Simulation summary

- Al2SiSe [I-42d]: GGA-PBEsol volume per atom 23.4 A^3/atom
- Ir2NiO6 [P42/mnm]: BEEF-vdW total magnetic moment per atom 0.16 Bohr magnetons per atom
- ordered In0.4Ga0.6P [C2], neutral P vacancy defect (site 2 of 3), 30 atoms per supercell: DFT-LDA calculated maximum bandgap in the neighbourhood of the Fermi energy 0.773 eV, calculated E_gap (HOMO-LUMO) 0.000 eV; vs experiment: In0.4Ga0.6P (alloy, F-43m): optical gap = 1.85 eV (approximate, 3.5-4 nm film made by ion implantation on GaP(111), optical absorption)
- ordered ZnS0.5Se0.5 [Pmm2], neutral interstitial Li atom, 24 atoms per supercell: r²SCAN calculated maximum bandgap in the neighbourhood of the Fermi energy 2.111 eV, calculated E_gap (HOMO-LUMO) 0.000 eV